AsGa₃P₂ [#156], neutral antisite As on the P sublattice (site 2 of 2), 24-atom simulation cell, with respect to the elemental phases | PBE+D3(BJ) (remark: doubtful: it includes the strain energy of another functional's geometry) | E_form 0.3 eV
ordered MgSn₀.₂₅Si₀.₇₅N₂ [#5], substitutional Al impurity at the Si site (site 2 of 2), substituted fraction x = 1/6 | PBE | total spin magnetic moment of the cell 0.941 μB | highest spin magnetic moment among all atomic sites 0.077 μB